Computed values

1. IrRhZnSi (110) in No. 216, slab thickness = 10.4 Å: LDA (remark: doubtful: it includes the strain energy of another functional's geometry) γ_surf 1.92 J/m²
2. lacunar spinel V4GaSe8 in F-43m, (001) surface, 15.1 Å film: HISS maximum local spin moment 2.048 Bohr magnetons
3. Zr₃Au₂Zn₄, (001)-oriented slab, film thickness ca. 14 Å, Miller–Bravais indices {10-11} in the underlying hexagonal lattice: r²SCAN density of electronic states g(E) within roughly 0.2 eV on either side of the Fermi level 0.580 states/eV per atom
4. ZrTi2VN4 in F222: MS-PBEl density of electronic states g(E) within roughly 0.4 eV on either side of the Fermi level 0.383 states/eV per atom, maximum local spin moment 1.893 Bohr magnetons
5. LuFeNO (110) in No. 123, slab thickness = 6.9 Å: TM vacuum work function 3.01 eV
6. BaIrPtGa2 in P4/nmm: PET-OMat-S (machine-learned potential) bulk elastic modulus 78 GPa
7. MgH₂OCl₂ (001) in No. 62, slab thickness = 5.6 Å: HSE06 theoretical Eg^dir 5.351 eV
8. A15 Mo₃Ge, substitutional bismuth on the molybdenum site (Bi_{Mo}), on 1 of 24 sublattice sites: SG4 density of electronic states g(E) within roughly 0.4 eV on either side of the Fermi level 0.548 states/eV per atom
9. CdHg4S2Se3 in Imm2, (100) surface, 6.4 Å film: LDA EA 4.74 eV
10. wurtz-stannite Cu₂HgSiS₄: GW (G₀W₀@r2SCAN) theoretical largest spacing between adjacent energy levels near the Fermi level 1.050 eV, theoretical energy separation between the highest filled and lowest empty states 1.050 eV
11. Ba₂SrZn₂Ga₂ (112̄0) in No. 166, slab thickness = 11.2 Å: HSE06 theoretical VBM–CBM gap 0.00 eV
12. MgTaGe (100) in No. 129, slab thickness = 11.9 Å: HSE12s density of electronic states g(E) within roughly 0.2 eV on either side of the Fermi level 0.454 states/eV per atom
13. Sc₄CuAu₃Ga₄ in No. 6: PBEsol density of electronic states g(E) within roughly 0.4 eV on either side of the Fermi level 0.559 states/eV per atom, E_mix (ref. ScCuGa and ScAuGa, both Pnma) 4.412 meV/atom
14. PbCd₃S₄ in No. 6, substitutional arsenic on the sulfur site (As_{S}) (next to 3 Cd), on 1 of 16 sublattice sites: r2SCAN+rVV10 net spin magnetic moment per cell 1 Bohr magnetons, maximum local spin moment 0.287 Bohr magnetons
15. CsHf₂Br₉ in No. 13, substitutional tellurium on the bromine site (Te_{Br}) (site 2 of 5), on 1 of 36 sublattice sites: DD-PBE0 theoretical largest spacing between adjacent energy levels near the Fermi level 2.846 eV, theoretical energy separation between the highest filled and lowest empty states 2.846 eV, net spin magnetic moment per cell 1 Bohr magnetons, maximum local spin moment 0.605 Bohr magnetons
16. La₃Y₆In₉Bi₂Te₁₆ in No. 1, middle one of the dopant pairs: PET-OMat-S (machine-learned potential) defect pairing energy (negative when pairing is favourable) 0.072 eV
17. In₇P₂As₂Sb₃ in No. 119, substitutional bismuth on the antimony site (Bi_{Sb}) (site 1 of 2), on 1 of 6 sublattice sites: HSE06 substitutional energy 0.47 eV
18. CaCuAl in I4/mmm, (100) surface, 8.6 Å film: PBEsol theoretical VBM–CBM gap 0.00 eV
19. Sc₂W₂C₃ in No. 12: PBEsol density of electronic states g(E) within roughly 0.2 eV on either side of the Fermi level 0.332 states/eV per atom
20. SiSe in Cmc21, sheet, 2 layers: vdW-DF-cx orientationally averaged effective hole mass (harmonic average) 2.519 m_e
21. NbWS₂Te₂, substitutional chlorine on the sulfur site (Cl_{S}) (next to 2 Nb and 1 W) in a sheet, on 1 of 12 sublattice sites: PBEsol (remark: doubtful: the cells may differ in a second way, such as a distortion that only some of them made, so their differences needn't come from the stated change) substitutional energy -0.24 eV
22. Ba3In2As4 in C2/m, (010) surface, 8.8 Å film: r²SCAN ionization energy 3.84 eV
23. Sr₂Pd (001) in No. 62, slab thickness = 9.6 Å: PBEsol density of electronic states g(E) within roughly 0.4 eV on either side of the Fermi level 0.634 states/eV per atom
24. VOF₃, neutral vacancy on the oxygen sublattice (v_{O}) in a sheet, 40-atom supercell, elemental reference states: HSE06 defect formation enthalpy ΔHf 1.57 eV
25. CuMoO4-III in P-1: r²SCAN (remark: not the ground state) theoretical largest spacing between adjacent energy levels near the Fermi level 0.715 eV, theoretical energy separation between the highest filled and lowest empty states 0.715 eV
26. CsGaSe2 in C2/c, Bi substituting for Se, 1 in 16: r²SCAN substitutional energy 2.53 eV
27. CdIn₂GeN₄ in No. 121: r²SCAN average electron effective mass 0.06 m_e
28. HfPdAgIn (110) in No. 216, slab thickness = 11.6 Å: LDA density of electronic states g(E) within roughly 0.2 eV on either side of the Fermi level 0.613 states/eV per atom
29. Fe₇Co₂ in No. 164: PBEsol+DMFT largest persistent d-electron local moment in the paramagnet 2.011 Bohr magnetons, maximum short-time (τ = 0) d-shell moment 2.453 Bohr magnetons
30. Ta₂RuPt (100) in No. 139, slab thickness = 6.1 Å: r²SCAN mean nearest-neighbor separation 2.739 angstrom, z_max − z_min of the slab's atomic positions 3.963 angstrom, shortest interatomic distance 2.719 angstrom
31. MnAgAl₂ (110) in No. 123, slab thickness = 3.9 Å: LDA vacuum work function 4.30 eV
32. CoPd2Al3 in P4/mmm, (110) surface, 8.2 Å film: HSE06 total magnetic moment per atom 0.23 μ_B/atom